Calculated properties

Task: estimate the r²SCAN+SOC result for tetragonal CrFe3Ir4 [I4/mmm] (remark: doubtful).
Answer: net magnetization 0.85 μ_B/atom